Calculated properties

[PBEsol] Al2 B6 Mg1, thin film exposing the (10-10) face, about 14 Å thick ({11-20} on the underlying hexagonal axes), with Ga for the outermost Al: mean density of states in a window of roughly ±0.2 eV centred on E_F = 0.176 states/eV per atom
[PBEsol] (100) Cu1 Ge2 Pd1 Sr1 surface (I-4m2), 8.6 Å film: mean density of states in a window of roughly ±0.2 eV centred on E_F = 0.592 states/eV per atom
[r²SCAN+SOC] (111) In3 Sn1 surface (Pm-3m), 8.1 Å film (remark: doubtful): mean density of states in a window of roughly ±0.2 eV centred on E_F = 0.369 states/eV per atom
[SCAN+rVV10] ZrNbCGe (P-3m1): mean density of states in a window of roughly ±0.2 eV centred on E_F = 0.370 states/eV per atom
[MS-B86bl] Co1 Cu4, thin film exposing the (0001) face, about 10 Å thick ({111} on the underlying cubic axes): mean density of states in a window of roughly ±0.2 eV centred on E_F = 0.418 states/eV per atom, spin polarization around the Fermi energy = -23.97 %, largest local magnetic moment (spin contribution) = 1.768 μ_B
[LDA] Au2 Mg4 Pd1 (R-3m): mean density of states in a window of roughly ±0.2 eV centred on E_F = 0.323 states/eV per atom
[HSEsol] (110) Ag3 La5 surface (P4/mmm), 5.3 Å film: mean density of states in a window of roughly ±0.2 eV centred on E_F = 1.032 states/eV per atom
[r²SCAN+SOC] Ti2MoCu (P4/mmm): mean density of states in a window of roughly ±0.2 eV centred on E_F = 0.937 states/eV per atom, average v_F = 3.351 10⁵ m/s
[LDA] (110) Ir5 Ru1 surface (P4/mmm), 5.7 Å film (remark: doubtful): mean density of states in a window of roughly ±0.2 eV centred on E_F = 1.269 states/eV per atom
[r2SCAN] (010) B1 Co2 Fe1 surface (Pnma), 6.5 Å film: mean density of states in a window of roughly ±0.2 eV centred on E_F = 0.403 states/eV per atom, spin polarization around the Fermi energy = -33.32 %, largest local magnetic moment (spin contribution) = 2.831 μ_B
[vdW-DF3-opt2] CaMgAgGa (F-43m), (110) surface, 7.3 Å film: mean density of states in a window of roughly ±0.2 eV centred on E_F = 0.575 states/eV per atom
[HISS] (100) Al1 Zn7 surface (I4/mmm), 3.9 Å film: mean density of states in a window of roughly ±0.2 eV centred on E_F = 0.361 states/eV per atom
[vdW-DF2] CaY2Te3 (P-3m1): mean density of states in a window of roughly ±0.2 eV centred on E_F = 0.402 states/eV per atom
[HSE06] HfPtAl (P-62m), (10-10) surface, 18.4 Å film: mean density of states in a window of roughly ±0.2 eV centred on E_F = 0.351 states/eV per atom
[OFR2] Pt1 Rh1 W1 (Imm2): mean density of states in a window of roughly ±0.2 eV centred on E_F = 0.586 states/eV per atom, average v_F = 5.768 10⁵ m/s
[r2SCAN] RuGeSi (P4/nmm): mean density of states in a window of roughly ±0.2 eV centred on E_F = 0.269 states/eV per atom